| Formula | Symmetry | Method | Result |
|---|---|---|---|
| Pb5Zr2Ti3O15 | Pmm2 | r²SCAN | mass density 7.76 g cm⁻³; cohesive energy 5.88 eV atom⁻¹ |
| Cd3ZnTe4 | I-42m | HSE | calculated smallest valence-to-conduction band separation at the same k-point 1.71 eV |
| cubic perovskite BaThO<sub>3</sub> | - | HSE | calculated smallest valence-to-conduction band separation at the same k-point 4.62 eV |
| MgCd<sub>2</sub>Te<sub>3</sub> | Cc, no. 9 | HSE | calculated smallest valence-to-conduction band separation at the same k-point 2.15 eV; calculated band gap with SOC 1.86 eV |
| Sc<sub>3</sub>RuSi<sub>3</sub>(101) surface | Pnma, no. 62 | r2SCAN+rVV10 | surface energy per unit area 1.84 J m⁻² |
| MgHfN<sub>2</sub> | R-3m, no. 166 | r²SCAN | bulk modulus 197 GPa |
| TaVO<sub>5</sub> | Pnma, no. 62 | HSE06 with spin-orbit coupling where it matters, over all directions | electron effective mass m* 0.73 m₀ |
| scheelite HfGeO<sub>4</sub> | - | evGW0 | calculated bandgap energy 7.16 eV |